Computed values

At the HSE06 on r2SCAN geometries level, a Ga atom (bonded to 4 O; 2.54 Å from the defect) at interstitial H (charge -1; as a hydroxyl; nearest metals Ga at 2.4 Å, Ga at 2.4 Å, Ga at 2.5 Å, Ga at 3.0 Å and Ga at 3.2 Å) in Ga2O3 in the amorphous state (remark: such values missed their lab check; a learned potential made the glass; metals trap two of the electrons) shows a ⁷¹Ga quadrupole coupling constant (C_Q) of 18.2 MHz.
At the LAK on r2SCAN+rVV10 geometries level, 2H-MoSe2 (P63/mmc) with N on 1% of the Se sites (3.2×10²⁰ cm⁻³) (bulk layered crystal, periodic array of neutral dopants, at the undoped r2SCAN+rVV10 lattice, no spin-orbit coupling) (remark: not checked against measurements; its carriers are neither clearly free nor bound) shows a total moment μ_tot per dopant of 0.92 μ_B, a spin magnetic moment at the N site of 0.15 μ_B and a magnetic moment on the atoms neighboring N of 0.03 μ_B.
At the harmonic transition-state theory on optB88-vdW//rev-vdW-DF2 level, CH3CH2OH(a) → CH2CH2OH(a) + H(a) on Ru(0001) precovered with 1.3 2,4-dimethylpentadienyl/nm² (1.59 nm² cell, dmpd: 2,4-dimethylpentadienyl) (remark: the same calculation in rev-vdW-DF2 missed its lab check on clean surfaces' barriers; any barrier to entering the layer is left out) shows a log10 of the unblocked reaction probability per gas-surface encounter at 300 °C (no blocking by the layer) of -3.6.
According to HSE06 on r2SCAN+rVV10 geometries, a slab model of the tetragonal Hf0.5Zr0.5O2 (001) surface (P42/nmc, free-standing, 6 cation layers) (planes indexed in a 3.6 × 3.6 × 5.2 Å lattice, alternating hafnium and zirconium planes, oxygen adatoms bound as peroxide at 2 per 26 Å² on each face) (remark: not checked against measurements; it may have no barrier to the lower form; only metastable) has a surface energy (mean of both faces, relative to the crystal and free O2 at 0 K) of 1.94 J/m², a total energy referenced to the bulk monoclinic (P21/c) crystal and isolated O2 molecules at T = 0 K of 641.8 meV per cation and an absolute vacuum-level difference between the two surfaces of 0.00 eV.
At the ωB97M-V/SMD//B3LYP-D4 level, Si-Ge bond breaking by F⁻(aq) in SiGe modeled as a SiH2(GeH3)-GeH3 cluster (plus 6 explicit H2O, etchant conc. 1 M, proceeding associatively) (remark: this method missed its lab check; ωB97M-V's barriers for Ge and SiGe are far above those from measured etch rates) shows a largest free energy barrier at 25 °C measured from the reactants or any preceding minimum of 73.5 kJ/mol, a log10 of the Eyring rate constant per bond (s⁻¹) at 25 °C and 1 M etchant of -0.1 and a dilute-limit log k at 25 °C (k = second-order Eyring rate constant per bond in M⁻¹ s⁻¹) of -0.1.
According to r2SCAN+rVV10, tungsten cluster (n = 4) on a bare IrO2(110) substrate (unreacted adsorbed state) (remark: this method missed its lab check; may include a change of the surface itself; a larger cell may hold a lower, longer shape; rests on an intact structure that is metastable against reacting with the surface; the thin slab distorts) has a heaped or upright form energy, taken relative to the flat-lying form of 0.00 eV.
According to DFT-r2SCAN, an O atom (bonded to 4 In; 2.66 Å from the defect) at an O vacancy holding one H (charge -1; as H on metal; the missing O was bonded to 1 In, 1 Ga and 1 Zn; nearest metals Zn at 1.7 Å, Ga at 1.7 Å, In at 2.3 Å, In at 2.8 Å and Zn at 3.2 Å) in amorphous In-Ga-Zn oxide (In:Ga:Zn = 2:1:3) (remark: such values missed their lab check; a learned potential made the glass; it may ionize in a larger cell; metals trap two of the electrons, and in HSE06 such forms are almost never as stable as charge +1) has a ¹⁷O quadrupole coupling C_Q (eQV_zz/h) of -2.52 MHz and a quadrupolar asymmetry of 0.70.
According to PBE0-D3(BJ)//ωB97X-D3(BJ), gaseous Mo(SiH2Br)Br3 (remark: the singlet is spin-contaminated, so the true gap may be twice this) has a ΔE_ST (singlet minus triplet) of 34.6 kJ/mol.
According to DFT-HSE06, an interstitial Fe atom close to the interface between SiO2 and Si(001) (model no. 2) (1.5 Å into the Si from interface 1, bonded to 4 O at charge +2, bonded to 6 Si at charge -2) (remark: one site in one model; the defect moves or rebonds away from this site; a charge may be bound only by the small cell) has a net spin moment, q = +1 of 3 μ_B, a nearest-neighbor distance of the Fe atom, to O, charge state +1 of 2.021 angstrom, a partial charge of the iron atom from intrinsic atomic orbitals, charge state +1 of 0.83 e and a highest Hirshfeld atomic spin density, on Fe, q = +1 of 3.05 μ_B.
At the DFT-r2SCAN level, tetragonal MoSi2(110) ∥ 3C-SiC(111) (Si-terminated) coincidence interface with Ti on an Mo site (interfacial solute density of one atom per 0.71 nm², 4:9 surface cells in coincidence at 0.1°, SiC side strained by -2% and -2.3%) (remark: not checked against measurements; an idealized interface, with no sites tried inside the SiC) shows an energy to move a solute from a substitutional site in bulk MoSi2 to the MoSi2 fracture surface (negative if bound) of -0.89 eV.
According to RPBE//r2SCAN+rVV10, the etch step CHF3(g) → CF2 (near the surface, with no covalent bond to it) + F (on 1 C) + H (on 1 C) (CHF3 breaking its C-F bond) on bare diamond(100), with symmetric dimers (2×1) (1.01 nm² cell) (remark: not checked against measurements; its electronic state is in doubt; other bonds change too; r2SCAN+rVV10's magnetism here may be an artefact) has an activation energy E_a with respect to the adsorbed reactant state of 1.85 eV, a transition state energy E_TS referenced to the free reactants of 1.99 eV, a reverse activation energy of 2.32 eV and an overall barrier height (largest energy of any state relative to any preceding state) of 1.99 eV.
According to HSE06 on r2SCAN geometries, an O atom (bonded to 1 In and 2 Ga; 2.81 Å from the defect) at an O vacancy with one H 2.3 Å away (charge -1; as H on metal; the missing O was bonded to 1 In and 3 Ga; the metals nearest to the vacant site are Ga at 1.6 Å, Ga at 1.7 Å, Ga at 2.3 Å, In at 2.7 Å and Ga at 3.3 Å) in a-InGaO (In:Ga = 1:2) (remark: such values missed their lab check; a learned potential made the glass; metals trap two of the electrons, and in HSE06 such forms are almost never as stable as charge +1) has a ¹⁷O quadrupole coupling C_Q (eQV_zz/h) of 5.83 MHz.